Computed values

compound  space group  method  result
monoclinic KPr(SeO4)2  P2_1/c  r2SCAN  average on-site force constant of K 36 N/m; average on-site force constant of Pr 193 N/m; average on-site force constant of Se 952 N/m; average on-site force constant of O 264 N/m
trigonal Ta2MoO6  P-31m  r2SCAN+U  average on-site force constant of Ta 431 N/m; average on-site force constant of Mo 294 N/m; average on-site force constant of O 218 N/m
trigonal BaSnP2Se8  P-3  r2SCAN+rVV10  average on-site force constant of Ba 30 N/m; average on-site force constant of Sn 125 N/m; average on-site force constant of P 260 N/m; average on-site force constant of Se 107 N/m
monoclinic Hg2P3Cl  C2/c  r2SCAN  average on-site force constant of Hg 92 N/m; average on-site force constant of P 204 N/m; average on-site force constant of Cl 30 N/m
monoclinic Na2Ca3Br8  C2/m  r2SCAN+rVV10  average on-site force constant of Na 29 N/m; average on-site force constant of Ca 87 N/m; average on-site force constant of Br 49 N/m
orthorhombic BaCaMgSb2  Cmc2_1  r2SCAN+rVV10  average on-site force constant of Ba 52 N/m; average on-site force constant of Ca 65 N/m; average on-site force constant of Mg 72 N/m; average on-site force constant of Sb 82 N/m
triclinic Y6CrSi2S14  P1  r2SCAN  average on-site force constant of Y 115 N/m; average on-site force constant of Cr 114 N/m; average on-site force constant of Si 314 N/m; average on-site force constant of S 135 N/m
trigonal Ba3TeSe2  P-3m1  r2SCAN+rVV10  average on-site force constant of Ba 65 N/m; average on-site force constant of Te 62 N/m; average on-site force constant of Se 55 N/m
Ba3(VO)2(PO4)4  P-1  r2SCAN  average on-site force constant of Ba 80 N/m; average on-site force constant of V 579 N/m; average on-site force constant of P 975 N/m; average on-site force constant of O 328 N/m
orthorhombic BiInS3  Pnma  r2SCAN+rVV10  average on-site force constant of Bi 106 N/m; average on-site force constant of In 123 N/m; average on-site force constant of S 106 N/m
hexagonal EuCuAs  P6_3/mmc  r2SCAN  average on-site force constant of Eu 75 N/m; average on-site force constant of Cu 84 N/m; average on-site force constant of As 120 N/m
tetragonal NiRhTaO6  P4_2nm  r2SCAN+U  average on-site force constant of Ni 210 N/m; average on-site force constant of Rh 586 N/m; average on-site force constant of Ta 292 N/m; average on-site force constant of O 222 N/m
orthorhombic K2PtAs2  Cmcm  r2SCAN+rVV10  average on-site force constant of K 30 N/m; average on-site force constant of Pt 140 N/m; average on-site force constant of As 123 N/m
antifluorite magnesium germanide  -  r2SCAN  average on-site force constant of Mg 73 N/m; average on-site force constant of Ge 111 N/m
příbramite (copper antimony diselenide)  Pnma  r2SCAN+rVV10  average on-site force constant of Cu 68 N/m; average on-site force constant of Sb 99 N/m; average on-site force constant of Se 113 N/m
Gd3BiO7  P-1  r2SCAN  average on-site force constant of Gd 206 N/m; average on-site force constant of Bi 470 N/m; average on-site force constant of O 164 N/m